DFT results

## cubic yttria, substitutional antimony on the yttrium site, charge -2, on the Y site with 6 O at 2.25 to 2.33 Å
r²SCAN results
average partial charge from Bader analysis of 2 oxygen atoms 2.1 Å away from the defect center: -1.41 e
net Bader charge of one oxygen atom located 2.5 Å from the centre of the defect: -1.42 e
net Bader charge of one oxygen atom located 2.8 Å from the centre of the defect: -1.44 e
net Bader charge of one oxygen atom located 3.1 Å from the centre of the defect: -1.44 e
net Bader charge of one yttrium atom located 3.3 Å from the centre of the defect: 2.16 e
average partial charge from Bader analysis of 2 yttrium atoms 3.4 Å away from the defect center: 2.17 e

## neutral W atom interacting with a neutral Hg atom in vacuum, lowest electronic state found, relative to the separate atoms
scalar-relativistic MP2 results
remark: not checked against measurements
E_int at R = 0.9 Å: 532.2 eV
E_int at R = 1 Å: 327.0 eV
E_int at R = 1.1 Å: 205.8 eV

## gaseous SnMe3(NH2), name: amidotrimethyltin
r²SCAN-D4//ωB97X-D3(BJ) results
remark: not checked against measurements
ionization energy without geometry relaxation: 8.43 eV
adiabatic ionization energy: 7.94 eV

## gaseous AlC7H19N2, the monomer of Al2(C7H17N2)2H4 (C7H17N2 has SMILES CN(C)CC(C)(C)C[NH-]), from the crystal with space group P21/c, 2 formula units per primitive cell, hypothetical packing copied from the Ga analogue
rev-vdW-DF2 results
net dipole moment: 4.51 D

## otherwise H-passivated Si(001)-2×1 surface, reaction SiH2Cl2(g) → SiH2Cl* + Cl* (dissociative adsorption; SiH2Cl goes to the C atom and Cl to the Si atom) at the two atoms of one dimer (bare Si and bare C), 2.36 nm² cell
r²SCAN+rVV10 results
remark: this method missed its lab check on barriers
Ea (relative to the adsorbed state): 0.08 eV
ETS relative to separated reactants: -0.32 eV
reverse reaction barrier: 1.97 eV
overall activation energy, largest rise from any state to a later one: 0.08 eV

## product complex of the gas-phase reaction Hf(N(CH3)2)3Cp + SiH(NH2)3 → HfH(N(CH3)2)2Cp + Si(NH2)3(N(CH3)2), singlet; second reactant: a molecular model of a hydride on nitride; surface modeled: silicon nitride
ωB97X-D3(BJ) results
ΔS(298 K, 1 bar) relative to separated reactants: -244.4 J/(mol K)
internuclear distance R(Hf–Si) of the additional bond between the two reactant fragments: 2.91 Å
MBO(Hf–Si) for the additional bond between reactants 1 and 2: 0.25
internuclear distance R(Hf–N) of the additional bond between the two reactant fragments: 2.41 Å
MBO(Hf–N) for the additional bond between reactants 1 and 2: 0.43
overall charge on the first reactant's atoms by Hirshfeld (stockholder) partitioning: 0.01 e

## near-surface O diffusion into the Si-terminated C54-TiSi2(111) slab, axes a < b < c, 1.5 O atoms/nm², from its most stable site up to 2.15 Å deep to that 2.15 to 4.3 Å deep
rev-vdW-DF2 + harmonic transition-state theory results
remark: not checked against measurements; the clean surface is partly reconstructed
base-10 logarithm of the rate constant in s⁻¹ at 200 °C: 6.5
base-10 logarithm of the rate constant in s⁻¹ at 300 °C: 7.6
base-10 logarithm of the rate constant in s⁻¹ at 400 °C: 8.5

## antiparallel bilayer SnS2 sliding from AbC AcB to AbC BaC stacking, under a vertical pressure of 1 GPa, sites lettered from the bottom, anions in capitals
rev-vdW-DF2 results
remark: not checked against measurements; sensitive to the choice of valence shells
line energy of a shear domain wall in the Frenkel-Kontorova model: 0.931 eV/nm
EDW (tensile wall, FK model): 1.508 eV/nm
tensile domain-wall width w from the Frenkel-Kontorova (FK) model: 4.48 nm

## reaction of [MoO2(OH)2(H2O)] with C2H6O2 in water to give [MoO2(C2H5O2)(OH)(H2O)] and H2O, ligand, in any protonation state: ethylene glycol
ωB97M-V/C-PCM//B3LYP-D4 with no outer waters results
remark: not checked against measurements, and ωB97M-V/SMD's mean absolute error on binding constants is 8.1 log units
base-10 logarithm of the equilibrium constant at 25 °C: 2.6

## Al(C2H5)3F* → Al(C2H5)2F* + C2H5* on Al/Ir-terminated IrAl(110)
r²SCAN+rVV10//rev-vdW-DF2 results
remark: this method puts whole depositions too far uphill; a bond is so stretched that an adsorbate may be little more than its pieces
reaction energy with each species adsorbed separately: -0.71 eV

## the gas-phase dissociative electron attachment e⁻ + GeCl3(OPh) → GeCl2(OPh) + Cl⁻
ωB97M-V//ωB97X-D3(BJ) results
remark: not checked against measurements
0 K thermochemical limit for the reaction: 0.27 eV

## otherwise H-covered diamond(001)-2×1, reaction CH3* → CH3(g) (desorption of a radical) at a surface C atom, a neighbouring C bears H, 1.01 nm² cell
HSE06-D3(BJ)//r²SCAN+rVV10 results
remark: not checked against measurements
reaction energy for desorption: 4.02 eV

## the gas-phase ion-pair formation e⁻ + C2F5COF → CF2CFO⁻ + CF3⁺ + e⁻, parent molecule: pentafluoropropionyl fluoride
r²SCAN-D4//ωB97X-D3(BJ) results
remark: not checked against measurements
0 K thermochemical limit for the reaction: 10.40 eV

## intermediate IM2 in the attack of H3PO4 on Ga(OH)2(H2O)-AsH2 (a molecular model of GaAs) leading to Ga–As cleavage in water, 2 further explicit waters, etchant at 1 mol/L, a path on which the metal first binds the new group; at this point: with the bond whole and a new group other than water on the metal
ωB97M-V/SMD//B3LYP-D4 results
Wiberg bond index (WBI) for the Ga-As bond to the departing group: 0.73
IAO charge on the central Ga atom: 1.19 e
IAO charge on the leaving As: 0.42 e

## the gas-phase dissociation Nb(SiH3)F4⁺ (rearranged) → NbF4 + SiH3⁺
ωB97M-V//ωB97X-D3(BJ) results
remark: not checked against measurements
D(0 K): 1.97 eV

## amorphous indium gallium zinc oxide with an atomic ratio of In:Ga:Zn = 2:3:1, O atom (bonded to 1 In, 1 Ga and 1 Zn at 1.89 to 2.08 Å), defect-free, quenched sample 2
r²SCAN with semicore states results
remark: such values missed their lab check; a learned potential made the glass
C_Q(¹⁷O): 5.44 MHz